Computed values

We ran PBE0-D3(BJ) on the gas-phase reaction SnMe3(nBu) → SnHMe3 + C4H8 (C4H8: 1-butene) (remark: not checked against measurements) and found that its ΔH(298 K) of reaction is 108.7 kJ mol⁻¹ and its ΔS_rxn at 298 K and 1 bar is 158 J/(mol K). We ran CCSD(T)//PBE0-D3(BJ) on the gas-phase reaction Te(OtBu)2 + H2O → Te(OH)(OtBu) + tBuOH (remark: not checked against measurements) and found that its ΔH(298 K) of reaction is 16.3 kJ mol⁻¹.